Within HSE06, ZnNiMnF6 [P-31c] is found to have a theoretical lowest direct bandgap of 4.74 eV. Mn2TeS6 [C2/m, monoclinic] was studied in HSE06, where its theoretical lowest direct bandgap equals 0.58 eV. Within HSE06, C19H18O3 [P-1, triclinic] is found to have a theoretical lowest direct bandgap of 4.06 eV and a theoretical energy gap including spin-orbit interaction of 4.03 eV. Within HSE06, BiGeTe3 [P-31m, trigonal] is found to have a theoretical lowest direct bandgap of 0.76 eV, a theoretical energy gap including spin-orbit interaction of 0.08 eV and a theoretical minimum vertical band gap in the presence of SOC of 0.08 eV. Rb4OBrCl [Cmcm, orthorhombic] was studied in r²SCAN+rVV10, where its theoretical lowest direct bandgap equals 0.77 eV. RhPdF6 [P21/c, monoclinic] was studied in HSE06, where its theoretical lowest direct bandgap equals 1.69 eV. SmPS4 [I41/acd, tetragonal] was studied in r2SCAN (remark: 4f levels left out), where its theoretical lowest direct bandgap equals 2.64 eV. C30H22Cl6N6Pd [P-1, triclinic] was studied in HSE06, where its theoretical lowest direct bandgap equals 2.45 eV and its theoretical energy gap including spin-orbit interaction equals 2.42 eV. SiF4 [I-43m, cubic] was studied in HSE06, where its theoretical lowest direct bandgap equals 11.13 eV and its theoretical energy gap including spin-orbit interaction equals 10.30 eV. Within r2SCAN, Bi2NaRbO4 [C2, monoclinic] is found to have a theoretical lowest direct bandgap of 2.49 eV and a theoretical energy gap including spin-orbit interaction of 2.35 eV. Within HSE06, K4NiAs2 [R-3m] is found to have a theoretical lowest direct bandgap of 1.75 eV. Dy2O6S [C2/c, monoclinic] was studied in HSE06 (remark: 4f levels left out), where its theoretical lowest direct bandgap equals 7.17 eV. Within r²SCAN+rVV10, GaAcSe2 [P21/m, monoclinic] is found to have a theoretical lowest direct bandgap of 2.26 eV and a theoretical energy gap including spin-orbit interaction of 2.05 eV. Within r2SCAN, Na2SO4-III is found to have a theoretical lowest direct bandgap of 6.18 eV. ScPrS3 [Pnma, orthorhombic] was studied in HSE06 (remark: 4f levels left out), where its theoretical lowest direct bandgap equals 2.87 eV. Within HSE06, InCrBr3 [P21/c] is found to have a theoretical lowest direct bandgap of 2.45 eV. Cs2NbF6 [C2/m] was studied in HSE06, where its theoretical lowest direct bandgap equals 2.33 eV. ZnErCsTe3 [Cmcm, orthorhombic] was studied in r²SCAN+rVV10 (remark: 4f levels left out), where its theoretical lowest direct bandgap equals 1.71 eV, its theoretical energy gap including spin-orbit interaction equals 1.48 eV and its theoretical minimum vertical band gap in the presence of SOC equals 1.48 eV. In experiments on it, the band gap is 2.12 eV (approximate value). orthorhombic ZnSnN2 [Pna21] was studied in HSE06, where its theoretical lowest direct bandgap equals 1.34 eV, its theoretical energy gap including spin-orbit interaction equals 1.34 eV and its theoretical minimum vertical band gap in the presence of SOC equals 1.34 eV. Within HSE06, AgGaSe2O8 [C2/m, monoclinic] is found to have a theoretical lowest direct bandgap of 3.38 eV and a theoretical energy gap including spin-orbit interaction of 3.17 eV. CoLi4GeO6 [C2, monoclinic] was studied in HSE06, where its theoretical lowest direct bandgap equals 2.86 eV. CaNi2O5 [Pmmn, orthorhombic] was studied in r²SCAN+U, where its theoretical lowest direct bandgap equals 0.41 eV. MgNa4TeO6 [C2, monoclinic] was studied in r2SCAN, where its theoretical lowest direct bandgap equals 3.68 eV and its theoretical energy gap including spin-orbit interaction equals 3.50 eV. C17H16O4S2 [C2/c] was studied in r²SCAN+rVV10, where its theoretical lowest direct bandgap equals 2.96 eV.